crystal, space group, method, result
IrMg2BiO8, Cmmm, r²SCAN, 400–700 nm absorption cross section per volume of a sphere in water in the small-particle limit 18 μm²/μm³; 700–1350 nm absorption cross section per volume of a sphere in water in the small-particle limit 4.7 μm²/μm³
SnIn2Pt2RhY3, Amm2, r²SCAN, shear modulus of elasticity 42.8 GPa; elastic modulus (E) 114 GPa; Poisson's ratio (μ) 0.33; mass density 9.55 g/cm^3; K 110 GPa; universal anisotropy index A^U 0.44
PtMoSi, Pnma, r²SCAN, N(EF) including spin-orbit coupling 0.41 per eV per atom
Bi2Th, P4/nmm, r2SCAN+rVV10, ρ × λ (worst axis) 44.1 ×10⁻¹⁶ Ω m²
SnIr6Sc5, Immm, r²SCAN, minimum scandium–iridium bond distance d_min 2.77 Å; minimum iridium–tin bond distance d_min 2.80 Å
hilgardite-type Sr2B5O9Cl, -, r²SCAN, K 71.8 GPa
Al2CuPtLa, P4/nmm, r²SCAN, ρ × λ (worst axis) 25.7 ×10⁻¹⁶ Ω m²
Zr6Pd2O, P21/c, r²SCAN, ρ × λ (worst axis) 53.8 ×10⁻¹⁶ Ω m²